Computed values

zinc-blende AlAs in F-43m, Cr on Al's site, in its lowest form at each charge by DD-r2SCAN (remark: not checked against measurements) -> lowest of the three principal elastic dipole components, charge -1, Fermi level pinned to the VBM (positive = lattice dilation) -0.6 eV, intermediate principal value of the elastic dipole tensor (positive = expansive) for charge state -1, Fermi level at the VBM 3.8 eV, largest principal value of the elastic dipole tensor in charge state -1 with the Fermi level at the VBM (positive for lattice expansion) 3.8 eV
β-Si$_{3}$N$_{4}$(0001) surface terminated with 6.0 NH$_{2}$ and 6.0 NH per nm², band of the symmetric Si-N stretch of NH bonded to two Si (mixed with the symmetric Si-O stretch of O bonded to C and Si; one mode per cell) at the reacting site after the step N-H* + SiPh(OMe)3 → N-SiPh(OMe)2* + MeOH, 1.5 nm² cell by r2SCAN+rVV10 (remark: the product may have lower forms) -> average bond length for the stretching mode 1.722 angstrom, Cartesian spring constant between the bonded atoms along the internuclear axis 18.9 eV/Å², weight of the assigned motion in the band 33 %
HCHO* → CH$_{2}$* + O* on acac-precovered Mo(110) (2.3 acac/nm²), 1.75 nm² cell, acac: acetylacetonate by r2SCAN+rVV10//rev-vdW-DF2 (remark: the same calculation in rev-vdW-DF2 missed its lab check on clean surfaces' barriers; the layer rearranges into a lower form than its reference; the layer has a lower arrangement that the search missed) -> reverse reaction barrier with respect to separately adsorbed products 2.33 eV
first TS for cleaving the Si-O bond of an organosilicate low-k cluster, Si(CH$_{3}$)(OH)$_{2}$-OSiH$_{3}$, by aqueous OH⁻, 4 further explicit waters, etchant at 1 mol/L, associative path; at this point: Si-O forms by B3LYP-D4/C-PCM -> Si-O bond distance (bond to the leaving group) 1.694 angstrom, imaginary frequency magnitude 178 cm^-1, Si-O distance (forming bond) 2.339 angstrom, attack angle relative to the bond to the leaving group 172 deg